Calculated properties

compound & space group & case & functional & result \\
\hline
Ag2PtHf & I4/mmm & - & GGA-PBEsol & elastic constant C13 129.1 GPa; elastic constant C33 207.8 GPa; elastic constant C44 79.54 GPa; orientationally averaged unscreened plasma frequency 4.252 eV; basal-plane Drude plasma energy ħω_p 4.846 eV; c-axis unscreened plasma energy 2.697 eV \\
Ti4S5Te3 & P3m1 & +2.4% uniaxial strain along [11-20], other dimensions held & r2SCAN+D3(BJ) & mean nearest-neighbor separation 2.529 Å; shortest Te–X distance (X in the first shell) 2.723 Å; distance from Te to its farthest first-shell neighbor 2.794 Å \\